DFT results

formula, symmetry, case, theory, calculated bandgap energy [eV]
tetragonal Cd₂SeTe, P4̄m2, under biaxial strain of +3% in the (001) plane, HSE06@PBE, 1.1
tetragonal Ti₂CaBaO₆, P4/mmm, -, HSE06 hybrid DFT, 3.2